First-principles data

Calculations on Sc₃SnO (space group P4/mbm, No. 127) with the Boltzmann equation for a metal (on r²SCAN's electron-phonon coupling, with PBEsol's spin-orbit correction) yield a r2SCAN electron mean free path at 300 K, including any spin-orbit correction of 3.6 nm, a r2SCAN electron-phonon resistivity at 300 K, SOC-corrected where applicable of 71.76 uOhm cm, an electrical resistivity of a square nanowire 8 nm wide at 300 K (r2SCAN, with any SOC correction) of 67.6 uOhm cm, a Drude momentum relaxation time of electrons at 300 K in r2SCAN, with any spin-orbit coupling correction included of 12.5 fs, a ratio of the largest to the smallest principal resistivity of 1.77 and a smallest principal value of the phonon-limited resistivity tensor at 300 K of 51.01 uOhm cm.